{"formula": "BeMg2Te3", "sg": "Cmc21, orthorhombic", "xc": "HSE06", "remark": "doubtful", "refractive index at 193 nm": 1.864}
{"formula": "FrLiHgSe2", "sg": "I-4m2, tetragonal", "xc": "SCAN", "calculated E_gap [eV]": 1.07}
{"formula": "HfZrVTe6", "sg": "Cm, monoclinic", "case": "FM state", "xc": "r2SCAN", "N(E) within ~0.4 eV of EF [states/eV per atom]": 0.429, "DOS spin polarization near EF [%]": 50.73, "largest atomic spin magnetic moment [μB]": 1.943}
{"formula": "Ba3GeS4", "sg": "P4/mmm", "xc": "r2SCAN", "calculated E_gap [eV]": 1.54}
{"formula": "CePtSi", "sg": "P63/mmc, hexagonal", "xc": "r2SCAN", "density ρ [g/cm^3]": 9.806, "⟨dNN⟩ [Å]": 2.679, "lattice parameter a [Å]": 4.235, "cell length c [Å]": 7.923, "mean Pt-site bond distance (CN = 3) [Å]": 2.445}
{"formula": "TiSe (titanium monoselenide)", "sg": "Pnma, orthorhombic", "case": "[001] axis strained uniaxially by -1.6%", "xc": "PBEsol", "N(E) within ~0.2 eV of EF [states/eV per atom]": 0.540, "elastic strain energy [meV/atom]": 1.515, "σ (uniaxial, tension positive) [GPa]": -1.720}
{"formula": "SrTiO3", "sg": "Imma", "xc": "B3PW91", "median optical transition energy E_med [eV]": 8.180}
{"formula": "Cs2LiCrH6", "sg": "P-3m1", "case": "spins alternating (10-10) planes", "xc": "ωB97X", "magnetic moment [μB/atom]": 0.00}
{"formula": "C10H4N2S2", "sg": "P-1", "case": "at 2 GPa", "xc": "LDA", "electron band mass [m0]": 1.69}
{"formula": "NbSbO5", "sg": "P4/nmm, tetragonal", "case": "constrained to the NbVO5 lattice", "xc": "PET-MAD-S 1.6 (machine-learned potential)", "arithmetic mean of the Voigt and Reuss shear moduli [GPa]": 29.08, "Young's modulus E in the Hill approximation [GPa]": 79.58, "second-order elastic constant C11 [GPa]": 181.2, "second-order elastic constant C12 [GPa]": 114.0, "second-order elastic constant C13 [GPa]": 92.91, "second-order elastic constant C33 [GPa]": 85.84}
{"formula": "Sc2Ga4AlInO12", "sg": "C2, monoclinic", "case": "[100] axis strained uniaxially by +2%", "xc": "PBEsol", "electron band mass [m0]": 0.33}
{"formula": "Nb2W3TiC6", "sg": "P4mm, tetragonal", "xc": "PET-OMat-S (machine-learned potential)", "second-order elastic constant C44 [GPa]": 135.0, "Poisson's ratio (Hill)": 0.276, "polycrystalline longitudinal sound velocity [km s⁻¹]": 6.932, "isotropic aggregate VS [km s⁻¹]": 3.856, "Debye temperature from elastic constants [K]": 578.8}